near-interfacial V_O in an amorphous Al₂O₃/InGaZnO₄ bilayer, both layers amorphous, 5.1 Å into the amorphous Al2O3 from interface 1, at a site bonded to 4 Al / DFT-HSE06 (remark: one site in one model; a nearby site is lower; a lower state of another sort isn't counted; a lower structure may be missing; this method missed its lab check) / defect effective U parameter centered on charge state +1: -0.28 eV